Simulation summary

[a learned potential, on a structure that it relaxed and DFT didn't] VPd2 [Immm], partner: MgO(001), face: (1 1 0): MLIP work of adhesion to MgO(001) (MLIP-relaxed structure, no DFT relaxation) = 0.74 J/m^2, wetting ratio Wad/2γ with MgO(001) (ML potential at its own optimized geometry, not DFT-optimized) = 0.16, excess energy per unit area of the interface with MgO(001) by a machine-learned force field (MLFF-relaxed, not DFT-relaxed) = 2.77 J/m^2